DFT results

- Si-terminated CoSi2(111)/Ta-terminated TaN(0001) (WC type) coincidence interface with Ag on the Co site, 0.86 nm² of interface per solute atom, surface cell ratio 7:12, relative rotation 10.9°, residual TaN strain -2.2% / -2.2%: r²SCAN (remark: not checked against measurements; an idealized interface, with no sites tried inside the TaN; the conductor would break within itself first) E_seg at the TaN fracture surface vs. a bulk CoSi2 substitutional site (negative = bound) -1.64 eV
- P on the Co site at the CSL interface between Si-terminated CoSi2(111) and Ru(0001), one impurity atom per 0.86 nm², near-coincidence match of 7:13 surface cells, in-plane rotation 5.2°, misfit accommodated by straining the ruthenium 2% and 2%: r²SCAN (remark: not checked against measurements; an idealized interface, with no sites tried inside the Ru; the conductor would break within itself first) ΔE_seg^FS from substitutional bulk CoSi2 sites, solute on the Ru fracture surface (negative = bound) -2.28 eV
- Ag substituting for Si at the coincidence interface of Si-terminated CoSi2(111) with β-Si3N4(0001), one solute atom per 0.49 nm², matched at 4:1 surface cells, rotated by 0°, Si3N4 strained by -1.2% and -1.2%: r²SCAN (remark: not checked against measurements; an idealized interface, with no sites tried inside the Si3N4; depends on the coverage, as the cell is narrow; the fracture surfaces are metastable) surface segregation energy of a substitutional solute from bulk CoSi2 onto the CoSi2 fracture surface (< 0 when bound) -1.25 eV